α-Bi$_{2}$O$_{3}$ (010) surface [P2$_{1}$/c], terminated by O over Bi, from the bulk band edges by DFT-HSE06 => ionization energy 5.67 eV
Fe6 Ga6 Mn1 [Immm], dilute limit of Sn doping by DFT-r2SCAN (remark: it replaces Ga; with a chemical potential of -0.14 eV for the replaced atom) => heat of solution from its element 0.47 eV